First-principles data

An O atom (in C5H13O2Si; bonded to C and Si; accepting an H bond from O; one of 2 alike) of the adsorbed product of the step O-H* + Si(nPr)(OMe)3 → O-Si(nPr)(OMe)2* + MeOH on OH-terminated amorphous SiO$_2$ (4.1 OH nm⁻²) (0.69 nm⁻² coverage) was studied in r²SCAN ΔSCF on r²SCAN+rVV10 geometries (remark: not checked against measurements; one small patch, and a learned potential made the glass; the surface is metastable, as it has a lower form; the product may have lower forms), where its core-level O 1s binding-energy shift (relative to O bonded to C and Si in gaseous Si(nPr)(OMe)3) equals 0.73 eV, its initial-state part of the O 1s shift (relative to O bonded to C and Si in gaseous Si(nPr)(OMe)3) equals 1.46 eV and its final-state (screening) part of the O 1s shift (relative to O bonded to C and Si in gaseous Si(nPr)(OMe)3) equals -0.73 eV.

Within r²SCAN+rVV10, the reaction Si3H8(g) → Si2H5* + SiH3* (dissociative adsorption; Si2H5 goes to the Ge atom and SiH3 to the Si atom) at the two atoms of one dimer (bare Si and bare Ge) on otherwise H-covered Si(001)-2×1 (2.36 nm² cell) is found to have an interatomic distance of the newly created Si-Ge bond in the reaction product of 2.39 angstrom and a Si-Si bond length of the newly formed bond in the product of 2.34 angstrom.

splitting of chemisorbed CH$_3$CHCH$_2$ into adsorbed CH$_2$CHCH$_2$ and a hydrogen adatom on Si-terminated CoSi$_2$(111) was studied in optB88-vdW//rev-vdW-DF2 (remark: the same calculation in rev-vdW-DF2 missed its lab check), where its E$_a$ from the adsorbed reactant equals 0.60 eV and its apparent activation energy relative to the gas-phase reactant equals 0.07 eV.

Mo(111) with subsurface interstitial N (most stable subsurface site at depths of 2.15 to 4.3 Å, 1.9 N per nm²) was studied in RPBE on rescaled rev-vdW-DF2 geometries (remark: the same calculation in rev-vdW-DF2 missed its lab check on pure metals), where its ΔE$_{abs}$ for NH$_3$(g) → N(abs) + 3/2 H$_2$(g) (negative if exothermic) equals 1.42 eV and its ΔE relative to on-surface N equals 1.70 eV.

Na on Hf's site in monoclinic HfO2 in P21/c (net spin 1 μB at charge 0 and 0 μB at charge -1, in a metastable form at charge -1) was studied in HISS (remark: such values missed their lab check), where its Franck–Condon relaxation energy in charge state 0 after a vertical transition from charge state -1 equals 1.67 eV and its Franck–Condon relaxation energy in charge state -1 after a vertical transition from charge state 0 equals 1.89 eV.

A Fe-on-Ga substitution (FeGa) in indium gallium zinc oxide in R3m (ordered structure, charge state +1, 4 unpaired electrons, phonon-carrier scattering neglected, defect concentration 1×10²⁰ cm⁻³, directionally averaged) was studied in PBEsol (partly with r²SCAN force constants) + T-matrix and Boltzmann transport (remark: the same calculation in r2SCAN missed its lab check on dopants that give free carriers; the defect's scattering is probably a little low; leaves out scattering by the defect's spin or reorientation; the change in the bonds probably reaches beyond the atoms calculated; the real, disordered material conducts heat much less well), where its k$_L$ (T = 300 K, boundary scattering length 20 nm) equals 5.25 W/mK, its k$_L$ (T = 300 K, boundary scattering length 100 nm) equals 9.34 W/mK and its k$_L$ (T = 300 K, boundary scattering length 1000 nm) equals 15.9 W/mK.

Within PBE0-D3(BJ)/SMD//B3LYP-D4, acidic Si–O hydrolysis by H$_3$O⁺(aq) in borosilicate glass modeled as the SiF$_3$–OB(OH)$_2$ cluster (1 M etchant, 3 more waters treated explicitly, associative channel) (remark: this method missed its lab check; the change with temperature is unreliable; a lower path may exist; probably too high, as the hydronium must stay beside the bond) is found to have a log10 of the pseudo-first-order Eyring rate constant per bond in s⁻¹ at 80 °C and 1 mol/L etchant of 0.7 and a log10 of the pseudo-first-order Eyring rate constant per bond in s⁻¹ at 160 °C and 1 mol/L etchant of 1.1.

Within rev-vdW-DF2, CH3CCH adsorbed on Rh(111) is found to have a minimum adsorbate–surface C–Rh distance of 2.00 angstrom, a d_C–H of the adsorbed species of 1.10 angstrom and a r$_{max}$(C–C), adsorbate-internal bonds of 1.50 angstrom.

Within B3LYP-D4/C-PCM with no outer waters, [NbO(C$_6$H$_4$O$_2$)(OH)$_2$(H$_2$O)]⁻(aq) (distorted octahedral, singlet, ligand bound by 2 phenolic O; ligand, in any protonation state: catecholate) is found to have a bond length r(O-H) at the H bearing the most positive charge of 0.970 angstrom, a ZPVE of 365.5 kJ/mol and a coordination number of the Nb center of 6.

Within r2SCAN meta-GGA, a Zn–H defect pair (Zn$_{Si}$–H$_{i}$) in diamond cubic silicon (charge 0, C1 but nearly Cs symmetry, atom: the defect's H, with 1 Si and 1 Zn as neighbours) is found to have a harmonic zero-point energy difference (H minus D) of 54 meV.

Cl$_2$ on unpassivated InP(110) (coverage 0.68 per nm², reacted: split into Cl (on In) and Cl (on P), 1 Cl-Cl bond opened) was studied in RPBE-D3//r²SCAN+rVV10 (remark: the same calculation in r2SCAN+rVV10 missed its lab check; other products may be lower), where its reactive chemisorption energy, gas-phase reference (negative = exothermic) equals -3.13 eV.

Within transition-state theory on HSE06-D3(BJ)//r²SCAN+rVV10, the reaction Ru(EtCp)* + H2 → RuH* + EtCpH on a-TiO$_2$ (4.1 OH/nm²) after the reaction O-H* + Ru(EtCp)2 → O-Ru(EtCp)* + EtCpH (10 Pa gas pressure, 1.46 nm² cell) (remark: not checked against measurements; a lower path may exist; includes a rearrangement of the surface; one patch of a glass that a learned potential made; other bonds change too; the adsorbed molecule has a nearly broken bond; the saddle may be that of another motion; with estimated vibrations) is found to have a log10(net TOF / s⁻¹) at 150 °C, without competing reactions of -41.4, a log10(net TOF / s⁻¹) at 250 °C, without competing reactions of -33.1, a log10(net TOF / s⁻¹) at 350 °C, without competing reactions of -27.4 and a log10(net TOF / s⁻¹) at 450 °C, without competing reactions of -23.2.

Within ωB97M-V//ωB97X-D3(BJ), the gas-phase dissociation AlBr3(OMe2)⁺ → AlBr2(OMe2)⁺ + Br (remark: not checked against measurements) is found to have a reaction energy for dissociation at 0 K of 0.96 eV.

the CHCCHCCHCO/Ru(0001) adsorption system was studied in rev-vdW-DF2, where its net atoms-in-molecules (AIM) charge of the adsorbate equals -1.39 e, its ΔWF on adsorption, 1.02 nm² per adsorbate equals -0.43 eV and its wavenumber of the stiffest harmonic adsorbate mode equals 3036 cm-1.

a free pair of neutral lanthanum and mercury atoms (lowest state found, V(r)/(Z_1Z_2e²/4πε_0r)) was studied in scalar-relativistic r²SCAN (remark: not checked against measurements), where its screening function Φ(R = 0.4 Å) equals 0.0572, its screening function Φ(R = 0.45 Å) equals 0.0451, its screening function Φ(R = 0.5 Å) equals 0.0363, its screening function Φ(R = 0.6 Å) equals 0.0241, its screening function Φ(R = 0.7 Å) equals 0.0162 and its screening function Φ(R = 0.8 Å) equals 0.0112.

Within r²SCAN+rVV10, AlN (wurtzite), Zn content 8.33% and Zr content 8.33% of cation sites ((0001) film, ε$_{xx}$ = ε$_{yy}$ = +2%, single SQS cell (Al$_{40}$Zn$_4$Zr$_4$N$_{48}$)) (remark: this method missed its lab check) is found to have a kt2 (electromechanical coupling) of 14.5 %.

the Σ93 (825)[11-2] symmetric tilt grain boundary in fcc Ir was studied in r2SCAN meta-GGA, where its closest Ir-Ir approach equals 2.48 angstrom.

a free-standing (112) film of 8 cation layers cut from tetragonal (P42/nmc) ZrO2 (indexed on a 3.6 × 3.6 × 5.2 Å cell, with 1 × (O replaced by 2 F) on each face per 37 Å² cell) was studied in r²SCAN+rVV10 (remark: not checked against measurements; it may have no barrier to the lower form; only metastable), where its surface energy γ (mean of both faces, relative to the crystal and free HF and H2O at 0 K) equals 0.5 J/m^2, its energy with respect to the bulk monoclinic (P21/c) phase and isolated HF and H$_2$O molecules at 0 K equals 215.8 meV per cation, its total-energy change per oxygen atom of the bare film replaced by 2 F, with uptake of HF and release of H$_2$O (exothermic if negative) equals -3.243 eV, its energy relative to the most stable structure found for this film equals 33 meV per cation, its absolute difference in E$_{vac}$ between the top and bottom surfaces equals 0.01 eV and its ionisation potential shift relative to the clean slab (measured from the bulk valence band maximum, averaged over the two faces) equals 2.54 eV.

Within LAK + defect scattering theory, chlorine at the rhodium position in Al1 Rh1 in #221 (remark: not checked against measurements) is found to have a residual resistivity per atomic percent in the dilute limit of 48.5 μΩ cm per at.%.

Within r²SCAN on r²SCAN+rVV10 geometries, a surface O atom (bonded to 2 Al; accepting an H bond from N; 2.3 Å below the adsorbate-free surface's top heavy atom) beside reacted Hf(NEtMe)4 (turned into C12H33HfN4 (with H from the slab, on O)) on OH-terminated amorphous Al$_2$O$_3$ (7.2 OH nm⁻²) (0.45 nm⁻² coverage) (remark: one small patch, and a learned potential made the glass; the surface is metastable, as it has a lower form; other products may be lower) is found to have a net Bader charge of the oxygen atom in the ground state of -1.62 e and a QTAIM charge of O in the presence of the core hole, including the hole's charge of -0.91 e.

A Mo-on-Al substitution (MoAl) in nickel monoaluminide in Pm$\bar{3}$m was studied in RPBE (remark: not checked against measurements), where its relative formation energy of Mo (most stable site = 0) under extreme Ni-rich conditions, at which a native defect forms at no energy cost equals 0.00 eV, its relative formation energy of Mo (most stable site = 0) under extreme Al-rich conditions, at which a native defect forms at no energy cost equals 1.22 eV and its formation energy relative to the most stable Mo site, at the midpoint of the chemical potential range equals 0.32 eV.

Within r2SCAN meta-GGA, substitutional Ti on the Zr site in the TiN(001)/m-ZrO$_2$(010)/TiN(001) MIM stack, O-rich by 5.5 per nm² (in the m-ZrO$_2$ dielectric, 3.1 Å from the terminating plane of the electrode at interface 1, first shell of 7 O, density per area 9.2×10¹³ cm⁻²) (remark: one site in one model; another form of the defect shifts it differently; only its sign was checked against measurements) is found to have a change in electron barrier height, ΔΦ$_B$,n (positive = higher EWF) of -0.05 eV.

Within r²SCAN+rVV10, one adsorbed Cu atom at a step along the close-packed direction of Cu(100) with an alternating Cu–Al edge (remark: this method missed its lab check on barriers; the added element's arrangement is assumed) is found to have a hopping activation energy on the upper side of the step, on the terrace of 0.628 eV, an E$_d$ for hopping along the lower side of the step edge of 0.342 eV, an E$_a$ for step descent by hopping (initial state at the upper step edge) of 0.752 eV, an Ehrlich–Schwöbel barrier via hopping (saddle-point energy at the step minus that on the terrace) of 0.113 eV, an E$_a$ for step descent by exchange (initial state at the upper step edge) of 0.567 eV and an additional step-edge barrier for exchange descent, taken as descent saddle energy minus terrace saddle energy of -0.071 eV.

Within rev-vdW-DF2//r²SCAN+rVV10, NH3 adsorbed on β-Si3N4(0001) with 6.0 NH2 and 6.0 NH per nm² (coverage 0.67 per nm², intact) (remark: not checked against measurements) is found to have an adsorption energy, defined as E(adsorbate/surface) − E(surface) − E(free adsorbate) of -0.24 eV.